According to HSE06, As1 Au3 Ba6 Sb2 (Immm) has an average distance between As and its 8 nearest neighbours of 3.467 angstrom. At the r2SCAN level, Mo4AsP3 (Pm) shows an average distance between As and its 8 nearest neighbours of 2.644 angstrom and an average distance between P and its 8 nearest neighbours of 2.598 angstrom. At the r2SCAN level, Ag8 As2 Sb1 (C2/m) shows an average distance between As and its 8 nearest neighbours of 2.726 angstrom. At the r2SCAN level, Ba6Au3As2P (Immm) shows an average distance between As and its 8 nearest neighbours of 3.454 angstrom.